DFT results

With r²SCAN, we obtain for cubic intermetallic Ta2MoTc [Fm-3m] a bulk modulus of 256 GPa.